When the initial uptake of HfCl4 with no inhibitor on H/Ge(100)-(2×1) (1 H per dimer atom) vs a-SiO2 (OH density 4.1 nm⁻²) (precursor partial pressure 10 Pa) is calculated with transition-state theory on optB88-vdW//r²SCAN+rVV10 (no better than guessing on published processes) (remark: r2SCAN+rVV10 missed its lab check on sticking probabilities; first steps on ideal surfaces, not a film's selectivity; one patch of a glass that a learned potential made; the limits are for a further step that takes 1 s or no time; the slab has a lower form; this approach missed its lab check on selectivity), the log10 relative uptake rate (H-terminated Ge vs. SiO2, 150 °C, lower limit) is -13.9, the log10 relative uptake rate (H-terminated Ge vs. SiO2, 250 °C, lower limit) is -11.9, the log10 relative uptake rate (H-terminated Ge vs. SiO2, 350 °C, lower limit) is -10.5, the upper limit at 150 °C of log10(uptake rate on H-terminated Ge / uptake rate on SiO2) is -10.8, the upper limit at 250 °C of log10(uptake rate on H-terminated Ge / uptake rate on SiO2) is -9.5 and the upper limit at 350 °C of log10(uptake rate on H-terminated Ge / uptake rate on SiO2) is -8.6.